zirconium vanadium nitride (Zr$_2$VN$_3$) [P$\bar{3}$m1, No. 164] by PBEsol (remark: doubtful) -> electronic density of states near the Fermi level (within about 0.4 eV) 0.534 states/eV per atom
niobium titanium carbide (NbTi$_3$C$_4$) [R$\bar{3}$m, No. 166], N-for-C substitution ($\mathrm{N_{C}}$) (next to 6 Ti), 1 out of 16 by SCAN -> electronic density of states near the Fermi level (within about 0.4 eV) 0.243 states/eV per atom
Ga$_2$NAs [P3m1, No. 156], C-for-N substitution ($\mathrm{C_{N}}$), 25% C doping by r2SCAN -> electronic density of states near the Fermi level (within about 0.4 eV) 0.117 states/eV per atom
hafnium zirconium titanium nitride (HfZr$_2$TiN$_2$) [Amm2, No. 38] by PBEsol -> electronic density of states near the Fermi level (within about 0.4 eV) 0.512 states/eV per atom
iron carbide (Fe$_3$C) [Pnma, No. 62] by optB88-vdW -> electronic density of states near the Fermi level (within about 0.4 eV) 0.956 states/eV per atom, spin polarization around the Fermi energy -5.07 %, maximum site-projected spin moment 1.812 μ_B
intermetallic Pd$_2$CoCuIn$_8$ [P422, No. 89] by PBE -> electronic density of states near the Fermi level (within about 0.4 eV) 0.535 states/eV per atom
AlGa$_2$N$_2$P [P3m1, No. 156], C-for-N substitution ($\mathrm{C_{N}}$) (site 4 of 4), 1 out of 12 by PBE -> electronic density of states near the Fermi level (within about 0.4 eV) 0.066 states/eV per atom
V2AlC MAX phase [P63/mmc], neutral Al vacancy, 32-atom cell by r2SCAN -> electronic density of states near the Fermi level (within about 0.4 eV) 0.607 states/eV per atom
HfTiSiGe [Pm], As substituting for Ge (9-fold site), 25% As by rev-vdW-DF2 -> electronic density of states near the Fermi level (within about 0.4 eV) 0.391 states/eV per atom
Si$_2$CGe [Cm, No. 8] by GFN1-xTB (tight binding) -> electronic density of states near the Fermi level (within about 0.4 eV) 0.136 states/eV per atom
Pt$_2$S$_2$SeTe [Pm, No. 6], neutral native Te interstitial ($\mathrm{Te_{i}}$), 24-atom host supercell by optB88-vdW (remark: doubtful: the k-mesh, or the interpolation on it, may be too coarse) -> electronic density of states near the Fermi level (within about 0.4 eV) 0.312 states/eV per atom
tungsten boride (W$_2$B) [I4/mcm, No. 140], Mo-for-W substitution ($\mathrm{Mo_{W}}$), 1 out of 16 by r2SCAN+SOC -> electronic density of states near the Fermi level (within about 0.4 eV) 0.496 states/eV per atom
intermetallic InGa$_2$Bi$_3$ [P3m1, No. 156] by PBE -> electronic density of states near the Fermi level (within about 0.4 eV) 0.167 states/eV per atom
C15 Laves phase V$_2$Ta, W-for-Ta substitution ($\mathrm{W_{Ta}}$), 1 out of 8 by rVV10 -> electronic density of states near the Fermi level (within about 0.4 eV) 1.298 states/eV per atom
NbMoS4 [Pmn21] by PBE -> electronic density of states near the Fermi level (within about 0.4 eV) 0.635 states/eV per atom
NbZrCN [P4/mmm], neutral C interstitial, 32-atom cell by TPSS -> electronic density of states near the Fermi level (within about 0.4 eV) 0.332 states/eV per atom